DFT results

compound, case, theory, remark, result
a-HfO2 (6.7 OH/nm²) bearing O-WF5* from O-H* + WF6 → O-WF5* + HF, "reaction WF5* + H2 → WHF4* + HF, 1.19 nm² supercell, gas pressure 10 Pa", transition-state theory on optB88-vdW//r2SCAN+rVV10, not checked against measurements; one patch of a glass that a learned potential made; the precursor's own reaction is doubtful, "log10 of the net rate per site in s⁻¹, ignoring competing reactions (150 °C) -17.5; log10 of the net rate per site in s⁻¹, ignoring competing reactions (250 °C) -13.7; log10 of the net rate per site in s⁻¹, ignoring competing reactions (350 °C) -11.2; log10 of the net rate per site in s⁻¹, ignoring competing reactions (450 °C) -9.4"
clean W(110), "reaction HfCl4 → HfCl3* + Cl* at a full inhibitor layer of octylphosphonic acid (bound by OctPO3H2 → PC8H18O3* + ½ H2; 5.4 per nm²), 1.48 nm² supercell, gas pressure 10 Pa", transition-state theory on rev-vdW-DF2//r2SCAN+rVV10, "not checked against measurements; a higher saddle may lie on the way; from a constrained structure, not a true saddle; includes a rearrangement of the surface; other bonds change too; the inhibitors move aside, over an unknown barrier; with estimated vibrations", "log10 of the net rate per site in s⁻¹, ignoring competing reactions (150 °C) -25.5; log10 of the net rate per site in s⁻¹, ignoring competing reactions (250 °C) -20.9; log10 of the net rate per site in s⁻¹, ignoring competing reactions (350 °C) -17.7"